DFT results

Ba3 Hf1 Sb6 Zr2 (space group C2/m, #12) by r2SCAN => mean distance from the Sb site to its 3 nearest neighbours 2.978 Å
S1 Sb1 (space group C2/m, #12) by rVV10 => mean distance from the Sb site to its 3 nearest neighbours 2.720 Å